HSE06 hybrid DFT gives LuTaN2O (Pmc21) (fixed LaTaN2O cell) a computed band gap of 2.45 eV.
DFT (PBEsol) predicts that ScCdNi4 (F-43m) (under uniaxial strain of +2% in the [001] direction) has a computed band gap of 0.00 eV.
r2SCAN+SOC gives La2Zn3Hg3Si2 (C2) a computed band gap of 0.00 eV.
r2SCAN+rVV10 predicts that Cu4SiGeTe6 (Cm) has a computed band gap of 0.00 eV.
DD-r2SCANH gives Cd6S4TeSe (Cm) a computed band gap of 2.32 eV.
DFT (PBEsol) predicts that Ba2Ra4As3I3 (P-1) has a computed band gap of 1.10 eV.
HSEsol predicts that CsH2N (P21/m) has a computed band gap of 3.20 eV.
SCAN gives In4GaSb3As2 (R3m) a computed band gap of 0.00 eV.
HSE06 hybrid DFT gives TiSiO4 (I-4) (+2% biaxial strain in the (001) plane, other dimensions held) a computed band gap of 5.58 eV.
HSE06+D3(BJ) predicts that W4S3Se5 (P3m1) (-2.4% biaxial strain in the (0001) plane) has a computed band gap of 1.08 eV.
r2SCAN meta-GGA predicts that LuScNb2O8 (Cm) (fixed LuAlNb2O8 cell) has a computed band gap of 3.67 eV.
DFT-LDA predicts that TaZrTi2N4 (Pmm2) has a computed band gap of 0.00 eV.